We ran vdW-DF-cx on Hg$_{3}$STe$_{2}$ (Cmc2$_{1}$, no. 36) and found that its computed bandgap is 0.00 eV.